DFT results

formula & system & functional & remark & result \\
\hline
gaseous Fe(C5H4SiMe3)2 (C5H4SiMe3 has SMILES C[Si](C)(C)c1cc[cH-]c1) & from the crystal with space group P21/c, 2 formula units per primitive cell & rev-vdW-DF2 & - & dipole moment 0.11 D; mean Fe-C bond length 2.038 Å \\
gaseous Mo(NtBu)2(OtBu)2 & - & PBE0-D3(BJ) & - & dipole moment 1.73 D; HOMO energy -6.29 eV; calculated HOMO-LUMO gap 5.62 eV; zero-point energy 1325.5 kJ/mol; standard entropy at 298 K 752 J/(mol K); harmonic wavenumber of the strongest infrared band 1006 cm-1 \\
gaseous TaMeCl4 & - & PBE0-D3(BJ) & - & dipole moment 1.19 D; HOMO energy -8.91 eV; calculated HOMO-LUMO gap 5.65 eV; zero-point energy 106.7 kJ/mol; standard entropy at 298 K 419 J/(mol K); harmonic wavenumber of the strongest infrared band 367 cm-1 \\
gaseous CrOF3 & name: trifluorooxochromium & ωB97M-V without VV10//ωB97X-D3(BJ) & - & dipole moment 1.14 D \\
gaseous AuMe3(C2H4) & - & PBE0-D3(BJ) & - & dipole moment 2.15 D; HOMO energy -6.59 eV; calculated HOMO-LUMO gap 6.24 eV; zero-point energy 432.7 kJ/mol; standard entropy at 298 K 411 J/(mol K); harmonic wavenumber of the strongest infrared band 3046 cm-1 \\
gaseous Si(OSiH3)3(CH2CH3) & - & ωB97X-D3(BJ) & - & dipole moment 0.24 D \\
gaseous BMe2F & name: fluorodimethylborane & ωB97M-V without VV10//ωB97X-D3(BJ) & - & dipole moment 1.38 D \\
gaseous YCp & name: (cyclopentadienyl)yttrium & ωB97M-V without VV10//ωB97X-D3(BJ) & a ground state's spin is unsure & dipole moment 0.94 D \\